{"formula": "Rh thermal ALD process RhH(CO)₄/1,3-cyclohexadiene on Rh(111)", "case": "doses: 10 Pa for 2 s then 100 Pa for 10 s, with 5 s purges, chd: 1,3-cyclohexadiene", "xc": "a mean-field microkinetic model on optB88-vdW//rev-vdW-DF2 (worse than guessing on published processes)", "remark": "this model missed its lab check; the model has no sink for the precursor's carbon, so any that stays limits growth; unlimited, CVD-like growth from an endless supply of gas", "net Rh growth per cycle (100 °C) [atoms/nm²]": 24}